Computed values

Formula	Symmetry	System	Theory	Remark	Result
Ni3Pd3FeMn	#99	Ni_Mn^{0}, 32-atom cell	r²SCAN	-	average outward displacement of the defect's nearest neighbors -0.023 angstrom; max. displacement of host atoms 0.034 angstrom
Sn2NbTaS4Se4	#2	-	HSE06+D3(BJ)	doubtful: the cell and its end members may not have kept one structure	ΔH_mix relative to NbSnS2Se2 (C2/m) and TaSnS2Se2 (C2/m) -1.413 meV/atom
Al5Ga3P8	#160	-	r²SCAN	-	lattice parameter a 3.868 angstrom; lattice parameter c 75.77 angstrom
Zn2HgS3	#160	(11-20)-oriented surface, 5.8 Å film	HSEsol	-	electron affinity χ 3.75 eV
Sc4AgZnGa2	R-3m	Ta substituting for Sc (8-fold site), 1 in 16	HISS	-	N(E) within ~0.4 eV of E_F 0.425 states/eV per atom
Cu2InTl3Cl4Br4	#38	-	OFR2	doubtful: it includes the strain energy of another functional's geometry	E_f -0.84 eV atom⁻¹
Sc6IrO12	R-3	-	MACE-MPA-0+D3(BJ) (machine-learned potential)	-	Voigt–Reuss–Hill shear modulus 65.51 GPa; VRH-averaged elastic modulus E 173.1 GPa; elastic modulus C11 235.3 GPa; elastic modulus C12 126.3 GPa; elastic modulus C13 111.9 GPa; elastic modulus C33 282.2 GPa
YPdGe2	P21/m	(010) surface, 8.5 Å film	HSE	-	N(E) within ~0.2 eV of E_F 0.369 states/eV per atom
Cr5Mo4	#139	-	GGA-PBEsol	-	bulk elastic modulus 273 GPa
CdCu2SiS2Se2	#42	(1 1 0)-oriented surface, 5.5 Å film	HISS	-	calculated smallest direct gap 2.409 eV
Bi2Ca3Sb	#162	-	HSE	-	calculated highest occupied to lowest unoccupied eigenvalue gap 0.000 eV
TlK2AsCl6	#146	-	evGW0@PBEsol	-	calculated max. energy gap near E_F 3.754 eV; calculated highest occupied to lowest unoccupied eigenvalue gap 3.754 eV
BaSbO2Cl	#63	(1 0 0)-oriented surface, 5.8 Å film	HSE	-	calculated smallest direct gap 3.330 eV
Y3Si2	#127	-	DFT-LDA	-	bulk elastic modulus 86 GPa
Sc2In2GaN5	Immm	neutral F interstitial, 30-atom cell, from the pure elements	vdW-DF3-opt1	doubtful: it includes the strain energy of another functional's geometry	E_form -1.08 eV
Al4TiHf	#216	Ga_Al, 1 in 32	HSE	-	N(E) within ~0.4 eV of E_F 0.250 states/eV per atom
Ta3Li2N5	#12	(1 0 0)-oriented surface, 9.7 Å film	r2SCAN+D3(BJ)	-	E_surf 2.19 J m-2
NbW2TiO8	#35	(1 0 0)-oriented surface, 10.1 Å film	r²SCAN	-	average distance from each atom to its closest neighbor 1.920 angstrom; separation of the film's two opposite outermost atomic planes 9.311 angstrom; shortest interatomic distance 1.803 angstrom
PbSbO2I	#63	(1 0 0)-oriented surface, 5.7 Å film	DFT-LDA	-	electron affinity χ 4.92 eV
double perovskite La2LiSbO6	-	(0 1 0)-oriented surface, 8.6 Å film	HSE	-	average distance from each atom to its closest neighbor 2.021 angstrom; separation of the film's two opposite outermost atomic planes 7.799 angstrom; shortest interatomic distance 1.912 angstrom
CoIrZrMg	#216	Ni_Co, 1 in 8	r²SCAN	doubtful: the cells may be in different spin or electronic states, so their differences needn't come from the stated change	substitution energy E_sub -1.45 eV
rutile ruthenium oxide	-	C_O, 1 in 16	BEEF-vdW	-	N(E) within ~0.4 eV of E_F 0.686 states/eV per atom
TiHfSi2O8	#21	V_Hf^{0}, 48-atom cell	DSH	doubtful	calculated max. energy gap near E_F 3.318 eV
Cs2GeSe4	#2	Xe_i^{0}, 28-atom cell	PBEsol+D3	-	calculated max. energy gap near E_F 1.636 eV; calculated highest occupied to lowest unoccupied eigenvalue gap 1.636 eV
Ni4Pd4Mn	#139	-	GGA-PBEsol	-	magnetic moment per atom 0.80 μ_B/atom
SnCdPb2Te4	#160	V_Pb^{0} (site 1 of 2), 32-atom cell, from the pure elements	r²SCAN	-	E_form 1.50 eV
TlNa2PO4	#121	(1 0 0)-oriented surface, 14.1 Å film	GGA-PBEsol	-	ionization potential (IP) 5.71 eV
Na2Al2SSe3	C2	-	MN15	-	calculated max. energy gap near E_F 5.256 eV; calculated highest occupied to lowest unoccupied eigenvalue gap 5.256 eV
Bi8S9O3	#1	-	GGA-PBEsol	-	E_f -0.52 eV atom⁻¹
IrScY	#62	(0 0 1)-oriented surface, 8.6 Å film	r2SCAN+rVV10	doubtful: it includes the strain energy of another functional's geometry	E_surf 1.35 J m-2
V4Co3CaO12	#204	Va_V^{0}, 40-atom cell	HSE	-	N(E) within ~0.4 eV of E_F 0.024 states/eV per atom; electron spin polarization in an energy window around E_F 83.04 %
fluorite-type radium difluoride	-	(1 1 1)-oriented surface, 11.0 Å film	r2SCAN+SOC	-	ionization potential (IP) 7.17 eV